When polar o-ZrO$_2$ co-doped on the cation sublattice with Ge (6.25%) and Ti (6.25%) (zero stress, single Zr$_{28}$Ge$_2$Ti$_2$O$_{64}$ SQS, homogeneous polarization switching via Pbcm, O ions crossing the cation planes) is calculated with DFT-LDA (remark: the same calculation in r2SCAN+rVV10 missed its lab check; the polar phase is strongly distorted; real films switch at far lower fields), the ideal coercive field from the steepest point of the switching energy profile, forward is 15.4 MV/cm and the theoretical intrinsic coercivity from the steepest slope of the polarization-reversal path, backward is 13.8 MV/cm.
We ran GGA-PBEsol on polar orthorhombic (Pca21) HfO$_2$ with Ca on 6.25% of the cation sites and compensating vacancies on 3.12% of the O sites ((111)-oriented film at 0% epitaxial strain, biaxial, one Hf$_{30}$Ca$_2$O$_{62}$ special quasirandom structure, uniform switching in which polar layers become spacers and vice versa) (remark: the same calculation in r2SCAN+rVV10 missed its lab check; real films switch at far lower fields) and found that its ideal coercive field from the steepest point of the switching energy profile, forward is 11.2 MV/cm and its theoretical intrinsic coercivity from the steepest slope of the polarization-reversal path, backward is 5.0 MV/cm.
We ran DFT-LDA on wurtzite AlN with Sr on 12.5% of the cation sites and Si on 12.5% of the cation sites (stress-free, one quasi-random Al36Sr6Si6N48 cell, uniform polarization reversal through the layered hexagonal structure) (remark: the same calculation in r2SCAN+rVV10 missed its lab check; real films switch at far lower fields) and found that its ideal coercive field from the steepest point of the switching energy profile, forward is 36.6 MV/cm and its theoretical intrinsic coercivity from the steepest slope of the polarization-reversal path, backward is 35.2 MV/cm.
When polar orthorhombic (Pca21) HfO$_2$ with Sc on 12.5% of the cation sites and compensating vacancies on 3.12% of the O sites (ε = -2% (biaxial), (001) film, Hf$_{28}$Sc$_4$O$_{62}$ SQS supercell, uniform P reversal along the tetragonal-mediated path) is calculated with DFT-LDA (remark: the same calculation in r2SCAN+rVV10 missed its lab check; the tetragonal structure is distorted; real films switch at far lower fields), the ideal coercive field from the steepest point of the switching energy profile, forward is 16.8 MV/cm and the theoretical intrinsic coercivity from the steepest slope of the polarization-reversal path, backward is 10.3 MV/cm.
We ran r2SCAN+rVV10 on polar o-HfO$_2$ co-doped with cation-site Y (6.25%) and anion-site H (3.12%) (zero external stress, single Hf$_{30}$Y$_2$O$_{62}$H$_2$ SQS cell, concerted ferroelectric switching via tetragonal geometry) (remark: this method missed its lab check; real films switch at far lower fields) and found that its ideal coercive field from the steepest point of the switching energy profile, forward is 16.3 MV/cm and its theoretical intrinsic coercivity from the steepest slope of the polarization-reversal path, backward is 15.1 MV/cm.
When arsenic-substituted Al$_{0.67}$Sc$_{0.33}$N in the wurtzite structure at an anion-site concentration of 8.33% (0 GPa, one Al$_{32}$Sc$_{16}$N$_{44}$As$_4$ quasirandom supercell, spatially uniform +P to −P switching through P6_3/mmc) is calculated with GGA-PBEsol (remark: the same calculation in r2SCAN+rVV10 missed its lab check; real films switch at far lower fields), the ideal coercive field from the steepest point of the switching energy profile, forward is 21.1 MV/cm and the theoretical intrinsic coercivity from the steepest slope of the polarization-reversal path, backward is 21.9 MV/cm.
We ran GGA-PBEsol on wurtzite AlN with Ca on 16.7% of the cation sites and Ti on 16.7% of the cation sites ((0001) film at +3% biaxial strain, one quasi-random Al32Ca8Ti8N48 cell, uniform polarization reversal through the layered hexagonal structure) (remark: the same calculation in r2SCAN+rVV10 missed its lab check; real films switch at far lower fields) and found that its ideal coercive field from the steepest point of the switching energy profile, forward is 14.6 MV/cm and its theoretical intrinsic coercivity from the steepest slope of the polarization-reversal path, backward is 13.3 MV/cm.
When polar orthorhombic (Pca21) Hf0.5Zr0.5O2 with Sr on 3.12% of the cation sites and compensating vacancies on 1.56% of the O sites ((001) film at -2% biaxial strain, one quasi-random Zr16Hf15SrO63 cell, uniform polarization reversal through the tetragonal structure) is calculated with DFT-LDA (remark: the same calculation in r2SCAN+rVV10 missed its lab check; real films switch at far lower fields), the ideal coercive field from the steepest point of the switching energy profile, forward is 9.6 MV/cm and the theoretical intrinsic coercivity from the steepest slope of the polarization-reversal path, backward is 5.5 MV/cm.
We ran r2SCAN+rVV10 on polar o-Hf$_{0.5}$Zr$_{0.5}$O$_2$ co-doped on the cation sublattice with Ba (6.25%) and Ta (12.5%) (zero stress, single Hf$_{13}$Zr$_{13}$Ta$_4$Ba$_2$O$_{64}$ SQS, homogeneous polarization switching via Pbcm, O ions crossing the cation planes) (remark: this method missed its lab check; real films switch at far lower fields) and found that its ideal coercive field from the steepest point of the switching energy profile, forward is 13.2 MV/cm and its theoretical intrinsic coercivity from the steepest slope of the polarization-reversal path, backward is 15.5 MV/cm.
When polar orthorhombic (Pca21) ZrO$_2$ with Be on 3.12% of the cation sites and compensating vacancies on 1.56% of the O sites (ε = 0% (biaxial), (001) film, Zr$_{31}$BeO$_{63}$ SQS supercell, uniform P reversal along the tetragonal-mediated path) is calculated with GGA-PBEsol (remark: the same calculation in r2SCAN+rVV10 missed its lab check; real films switch at far lower fields), the ideal coercive field from the steepest point of the switching energy profile, forward is 6.7 MV/cm and the theoretical intrinsic coercivity from the steepest slope of the polarization-reversal path, backward is 15.1 MV/cm.
We ran DFT-LDA on polar orthorhombic (Pca21) ZrO2 with Mg on 6.25% of the cation sites and W on 6.25% of the cation sites (stress-free, one quasi-random Zr28Mg2W2O64 cell, uniform polarization reversal with oxygen crossing the cation planes, through Pbcm) (remark: the same calculation in r2SCAN+rVV10 missed its lab check; real films switch at far lower fields) and found that its ideal coercive field from the steepest point of the switching energy profile, forward is 14.4 MV/cm and its theoretical intrinsic coercivity from the steepest slope of the polarization-reversal path, backward is 13.7 MV/cm.
We ran r2SCAN+rVV10 on ZrO$_2$ in the polar orthorhombic Pca2_1 structure with Sr replacing 3.12% of the cations and O vacancies on 1.56% (compensating) and 3.12% (uncompensated) of the O sites (zero stress, single Zr$_{31}$SrO$_{61}$ SQS, homogeneous polarization switching via Pbcm, O ions crossing the cation planes) (remark: this method missed its lab check; real films switch at far lower fields) and found that its ideal coercive field from the steepest point of the switching energy profile, forward is 13.1 MV/cm and its theoretical intrinsic coercivity from the steepest slope of the polarization-reversal path, backward is 12.6 MV/cm.
When polar o-ZrO$_2$ co-doped with cation-site V (12.5%) and anion-site N (6.25%) (zero external stress, single Zr$_{28}$V$_4$O$_{60}$N$_4$ SQS cell, concerted ferroelectric switching via tetragonal geometry) is calculated with r2SCAN+rVV10 (remark: this method missed its lab check; the polar phase is strongly distorted; a more distorted form of the stress-free polar phase is lower; real films switch at far lower fields), the ideal coercive field from the steepest point of the switching energy profile, forward is 19.3 MV/cm and the theoretical intrinsic coercivity from the steepest slope of the polarization-reversal path, backward is 12.6 MV/cm.
When polar orthorhombic (Pca21) HfO$_2$ with Sc on 6.25% of the cation sites and compensating vacancies on 1.56% of the O sites ((001)-oriented film at +2% epitaxial strain, biaxial, one Hf$_{30}$Sc$_2$O$_{63}$ special quasirandom structure, uniform switching in which polar layers become spacers and vice versa) is calculated with GGA-PBEsol (remark: the same calculation in r2SCAN+rVV10 missed its lab check; real films switch at far lower fields), the ideal coercive field from the steepest point of the switching energy profile, forward is 40.0 MV/cm and the theoretical intrinsic coercivity from the steepest slope of the polarization-reversal path, backward is 33.3 MV/cm.
We ran GGA-PBEsol on polar o-HfO$_2$ co-doped on the cation sublattice with Ca (6.25%) and Ta (12.5%) (zero stress, single Hf$_{26}$Ta$_4$Ca$_2$O$_{64}$ SQS, homogeneous polarization switching via Pbcm, O ions crossing the cation planes) (remark: the same calculation in r2SCAN+rVV10 missed its lab check; real films switch at far lower fields) and found that its ideal coercive field from the steepest point of the switching energy profile, forward is 19.3 MV/cm and its theoretical intrinsic coercivity from the steepest slope of the polarization-reversal path, backward is 22.6 MV/cm.
We ran DFT-LDA on polar orthorhombic (Pca21) ZrO2 with Sn on 6.25% of the cation sites ((001) film at 0% biaxial strain, one quasi-random Zr30Sn2O64 cell, uniform polarization reversal with the polar and spacer layers swapping roles) (remark: the same calculation in r2SCAN+rVV10 missed its lab check; real films switch at far lower fields) and found that its ideal coercive field from the steepest point of the switching energy profile, forward is 9.9 MV/cm and its theoretical intrinsic coercivity from the steepest slope of the polarization-reversal path, backward is 9.9 MV/cm.
When AlN (wurtzite), Y content 8.33% of all cation sites, adjacent basal planes filled in turn by Y (free of stress, Al$_{44}$Y$_4$N$_{48}$ per cell, coherent 180° polarization switching through the hexagonal layered form) is calculated with r2SCAN+rVV10 (remark: this method missed its lab check; real films switch at far lower fields), the ideal coercive field from the steepest point of the switching energy profile, forward is 29.4 MV/cm and the theoretical intrinsic coercivity from the steepest slope of the polarization-reversal path, backward is 29.5 MV/cm.
We ran DFT-LDA on Ti-substituted Pca2₁ ZrO$_2$, 12.5% of cation sites (ε = 0% (biaxial), (001) film, Zr$_{28}$Ti$_4$O$_{64}$ SQS supercell, uniform P reversal along the tetragonal-mediated path) (remark: the same calculation in r2SCAN+rVV10 missed its lab check; real films switch at far lower fields) and found that its ideal coercive field from the steepest point of the switching energy profile, forward is 8.6 MV/cm and its theoretical intrinsic coercivity from the steepest slope of the polarization-reversal path, backward is 11.5 MV/cm.
We ran GGA-PBEsol on polar orthorhombic (Pca21) HfO2 with La on 6.25% of the cation sites and compensating vacancies on 1.56% of the O sites ((001) film at -1% biaxial strain, one quasi-random Hf30La2O63 cell, uniform polarization reversal with the polar and spacer layers swapping roles) (remark: the same calculation in r2SCAN+rVV10 missed its lab check; real films switch at far lower fields) and found that its ideal coercive field from the steepest point of the switching energy profile, forward is 13.8 MV/cm and its theoretical intrinsic coercivity from the steepest slope of the polarization-reversal path, backward is 7.8 MV/cm.